formula & symmetry & method & remark & electron effective mass m* [m_0] \\
\hline
Cs3 Nb1 O8 & I$\bar{4}$2m, tetragonal & HSE06 & - & 1.56 \\
Bi2 Mg1 O4 & C2/m, monoclinic & r2SCAN & - & 0.66 \\
FeSbO4 & C2 & PBEsol & - & 3.09 \\
Cs2TiClBr5 & I4mm & PBEsol & doubtful & 1.81 \\